DFT results

| formula | case | theory | remark | shortest bond length between an C atom of the adsorbate and an Ti atom of the surface [angstrom] |
|---|---|---|---|---|
| CF2 adsorbate on TiN(111) capped with a saturated NH layer in place of the next N layer | undissociated, 1.08 molecules/nm² | rev-vdW-DF2 | an idealized termination; at best metastable, as a reacted form is lower in r2SCAN+rVV10 | 2.13 |